First-principles data

r²SCAN+U predicts that orthorhombic CrTcF$_{7}$ (space group Cmmm) has a mean atomic volume of 13 Å3/atom.

r2SCAN meta-GGA gives monoclinic Cu$_{2}$IrO$_{3}$ (space group C2/m) a magnetic moment per atom of 0.2 Bohr magnetons per atom.

the learned potential PET-MAD, at its own relaxed structure and not DFT's predicts that monoclinic LaMg$_{2}$RuO$_{6}$ (space group C2/m) has a V$_{0}$ (MLIP-relaxed structure) of 13.21 Å3/atom, an E$_{f}$ (MLIP energies, MLIP-relaxed geometries) of -2.383 eV atom⁻¹ and a ML-potential decomposition energy (negative if stable, all structures relaxed with the same potential) of 141 meV per atom.

r2SCAN meta-GGA gives hexagonal Co$_{2}$BiTe (space group P-6m2) a mean atomic volume of 19 Å3/atom.

r²SCAN+rVV10 predicts that tetragonal RbNaMn$_{2}$P$_{2}$ (space group P4mm) has a formation energy per atom of -0.7 eV atom⁻¹.

r2SCAN meta-GGA gives Ca2MnCo3Si4 (space group C222) a max. atomic moment of 2.93 Bohr magnetons, a spontaneous magnetization of 0.00 T, an abs((N_↑ − N_↓)/(N_↑ + N_↓)) at E$_{F}$ of 0.0 % and an energy change from FM to the most stable non-FM ordering of -24 meV per magnetic atom.

r²SCAN+U gives monoclinic MgMoO$_{3}$ (space group Cc) a magnetic moment per atom of 0.4 Bohr magnetons per atom.

r2SCAN meta-GGA predicts that orthorhombic CaMgCo$_{2}$Ni$_{2}$ (space group Imm2) has a formation energy per atom of 0.0 eV atom⁻¹.